Calculated properties

According to r2SCAN on r2SCAN+rVV10 geometries, a surface O atom (bonded to 3 Ir, and to Ti of the adsorbate; 0.1 Å above the adsorbate-free surface's top heavy atom) beside intact adsorbed TiCl4 on Ir(111) surface with a 1/4 ML (2×2) oxygen overlayer in fcc hollow sites (coverage 0.98 × 10¹⁴ cm⁻²) has a ground-state partial charge on O from Bader analysis of -0.97 e and a Bader charge on core-ionised O, counting the hole's positive charge of -0.71 e.
According to r2SCAN on r2SCAN+rVV10 geometries, a surface O atom (bonded to H and 2 Zr; 0.1 Å above the adsorbate-free surface's top heavy atom) beside reacted hexafluoroacetylacetone (enol) (split into C5HF6O2 (on Zr) and H (on O)) on bare monoclinic ZrO2(-111) (coverage 0.75 per nm²) (remark: other products may be lower) has a ground-state partial charge on O from Bader analysis of -1.31 e and a Bader charge on core-ionised O, counting the hole's positive charge of -0.82 e.
At the r2SCAN level, a B-on-Hf substitution in m-hafnium oxide (charge -1, atom: O with 3 Hf at 2.06 to 2.11 Å, 2.3 Å from the defect) shows a ground-state q_Bader(O) of -1.28 e and an O Bader charge variation ΔQ with respect to the perfect lattice of 0.07 e.
At the r2SCAN on r2SCAN+rVV10 geometries level, an O atom (in CH4GaO; bonded to H and Ga; accepting an H bond from O) of the adsorbed product of the step O-GaMe2* + H2O → O-GaMe(OH)* + CH4 (earlier: GaMe3 binds at O-H and loses Me as CH4) on α-cristobalite SiO2 (101) with silanol number αOH = 4.9 nm⁻² (single silanols) (coverage 0.61 × 10¹⁴ cm⁻²) (remark: the product may have lower forms) shows a ground-state partial charge on O from Bader analysis of -1.27 e, a Bader charge on core-ionised O, counting the hole's positive charge of -0.75 e and an adsorbate's uptake of Bader electrons in response to core ionisation (overstates the charge transfer) of 0.16.
According to r2SCAN on r2SCAN+rVV10 geometries, an O atom (in C4H10AlO; bonded to C and Al, and to Al of the surface) of reacted AlMe2(OiPr) (split into C4H10AlO (on Al and Ru) and CH3 (on Ru)) on bare RuAl(110) surface (coverage 1.00 × 10¹⁴ cm⁻²) (remark: other products may be lower) has a ground-state partial charge on O from Bader analysis of -1.47 e, a Bader charge on core-ionised O, counting the hole's positive charge of -0.88 e and an adsorbate's uptake of Bader electrons in response to core ionisation (overstates the charge transfer) of 0.45.
At the r2SCAN on r2SCAN+rVV10 geometries level, a surface O atom (bonded to H and 2 Al, and to Mg of the adsorbate; donating an H bond to O; 1.3 Å below the adsorbate-free surface's top heavy atom) beside intact adsorbed MgCp2 on a-Al2O3 (7.2 OH/nm²) (coverage 0.90 × 10¹⁴ cm⁻²) (remark: one small patch, and a learned potential made the glass; the surface is metastable, as it has a lower form; partly dissociated, with a bond stretched by over 18%; a bond of the surface opens) shows a ground-state partial charge on O from Bader analysis of -1.56 e and a Bader charge on core-ionised O, counting the hole's positive charge of -0.95 e.
According to r2SCAN, the O interstitial in trimolybdenum silicide in Pm-3n (other low-energy O position, 1 Si + 3 Mo coordination, distance to nearest ideal Si site 1.25 Å) has a q_Bader(O) of -1.49 e and a QTAIM atomic basin volume of O of 8.6 Å³.
According to r2SCAN on r2SCAN+rVV10 geometries, a surface O atom (bonded to Ga, and to Mo of the adsorbate; 0.2 Å below the adsorbate-free surface's top heavy atom) beside intact adsorbed MoF6 on bare amorphous InGaZnO4 (coverage 0.86 per nm²) (remark: one small patch, and a learned potential made the glass; partly dissociated, with a bond stretched by over 18%; a bond of the surface opens) has a ground-state partial charge on O from Bader analysis of -0.94 e.
At the r2SCAN on r2SCAN+rVV10 geometries level, an O atom (bonded to H and C, and to Ti of the surface; donating an H bond to N) of intact adsorbed EtOH on bare TiN(100) surface (coverage 0.86 × 10¹⁴ cm⁻²) (remark: the hole is probably overscreened in this small cell) shows a Bader charge on core-ionised O, counting the hole's positive charge of -0.87 e and an adsorbate's uptake of Bader electrons in response to core ionisation (overstates the charge transfer) of 0.56.
At the r2SCAN level, C on O's site in bixbyite In2O3 in Ia-3 (charge +4) (remark: metastable, as the same atoms form a lower defect) shows a Bader charge on a single O atom at 1.8 Å from the defect centre of -1.27 e, a Bader charge on a single In atom at 2.0 Å from the defect centre of 1.81 e, a Bader charge on a single O atom at 2.3 Å from the defect centre of -1.28 e, a Bader charge on a single In atom at 2.4 Å from the defect centre of 1.86 e, a Bader charge on a single In atom at 2.5 Å from the defect centre of 1.87 e and an average net Bader charge of 2 oxygen atoms at a distance of 2.6 Å from the defect centre of -1.25 e.
At the r2SCAN level, an added O atom (bonded to 1 Ti at 2.02 Å and 2 Hf at 2.08 to 2.09 Å; 2.0 Å into the amorphous HfO2 from the electrode's outer plane) at interstitial O (2.0 Å into the amorphous HfO2 from the electrode's outer plane) in a stack of amorphous HfO2 and amorphous SiO2 between TiN(001) electrodes with 1.7 more O per nm² (remark: one small model of the interface; includes a wider rearrangement of the stack; atoms move off their sites) shows a Bader partial charge q of oxygen (ground state) of -1.34 e and an electron gain on the core-hole atom in bands within about 1 eV of the Fermi level of -0.01.
At the r2SCAN level, an added oxygen atom in amorphous Mo2C (in one cell, at the most stable site, with nearby atoms Mo 2.06, Mo 2.08, Mo 2.16, Mo 2.21, Mo 2.37 Å away) (remark: a learned potential made the glass) shows a partial charge on oxygen from Bader analysis of -1.21 e, an approximate volume change per added O atom of 4.7 Å³ and a largest displacement magnitude among host atoms (on Mo) of 0.88 angstrom.
At the r2SCAN on r2SCAN+rVV10 geometries level, an O atom (bonded to N) of gaseous nitrous oxide (N2O) (molecule in isolation) shows a ground-state partial charge on O from Bader analysis of -0.34 e and a Bader charge on core-ionised O, counting the hole's positive charge of -0.16 e.
At the r2SCAN on r2SCAN+rVV10 geometries level, an O atom (in a molecule with no bond to the surface; bonded to C; accepting an H bond from N) of intact adsorbed HCOOH on amorphous Si3N4 bearing 4.3 NH2 groups and 4.3 NH groups per square nanometer (coverage 0.86 × 10¹⁴ cm⁻²) (remark: one small patch, and a learned potential made the glass; the surface is metastable, as it has a lower form) shows a ground-state partial charge on O from Bader analysis of -1.22 e.
According to r2SCAN, a Ge-on-Zn substitution in wurtzite zinc oxide in P63mc (q = +2) has an average net Bader charge of 4 oxygen atoms at a distance of 1.8 Å from the defect centre of -1.28 e, a Bader charge on a single O atom at 3.2 Å from the defect centre of -1.27 e and an average net Bader charge of 12 zinc atoms at a distance of 3.3 Å from the defect centre of 1.28 e.
At the r2SCAN level, O occupying an off-center position inside the Ni vacancy in nickel monosilicide in Pnma (structure type: MnP, supercell size: 96 sites) shows a q_Bader(O) of -1.73 e, a minimum O-Si distance of 1.74 angstrom, a displacement of O from the ideal lattice site of 1.14 angstrom, a CN(O) of 3, a defect relaxation volume of 2.4 Å³ and a lowest principal component of the defect's elastic dipole of -4.1 eV.